Computed values

1. ScHfPd₄Si₂ [Amm2]: DFT-PBEsol cell volume per atom 15.5 Å³ per atom